First-principles data

bulk SnO2 (P42/mnm) in which V substitutes for 4.17 mol% of the Sn (dopant density 1.1×10²¹ cm⁻³), periodic array of neutral dopants, at the undoped r2SCAN lattice, no spin-orbit coupling by TASK on r²SCAN geometries (remark: not checked against measurements) => supercell magnetic moment per dopant atom 1 μB, spin magnetic moment at the V site 1.12 μB, magnetic moment μ_NN on the neighbors of V -0.22 μB
supported Rh_3 cluster on bare IrO2(110), lowest form found, unreacted with the surface by RPBE (remark: the same calculation in r2SCAN+rVV10 missed its lab check; may include a change of the surface itself; a much lower form may have been missed; the heaped form may be barely stable, or a saddle; the thin slab distorts) => binding energy per atom relative to isolated adatoms (positive = bound) 0.46 eV, E_(N−1) + E_1 − E_N (adsorbed clusters and isolated adatom) 0.27 eV, energy per atom relative to the bulk metal 1.37 eV, mean adsorption energy per atom relative to free atoms (positive = exothermic) 3.62 eV
Ir(111) (clean surface), surface Ir atom (bonded to 9 Ir, and to C and Co of the adsorbate; 0.2 Å above the adsorbate-free surface's top heavy atom) beside reacted Co(CO)3(NO) (split into C2CoNO3 (on Ir) and CO (on Ir)), coverage 0.98 per nm² by r²SCAN+rVV10 (remark: other products may be lower) => d_min(Ir–Ir) 2.68 angstrom, length of the longest iridium–iridium bond 2.84 angstrom, Ir–C bond length to the adsorbate 1.99 angstrom, Ir–Co bond length to the adsorbate 2.56 angstrom
O-vacancy–H complex near the SiO2/Si0.75Ge0.25(001) interface (Si0.75Ge0.25 strained to Si), 1.8 Å into the amorphous SiO2 from interface 1 by HSE (remark: one site in one model; shallow levels aren't counted; its depth differs with its charge) => lowest-energy charge state with the Fermi level at the Si0.75Ge0.25 valence band edge 1 e, favored charge state under n-type-limit conditions, E_F = E_C of Si0.75Ge0.25 -1 e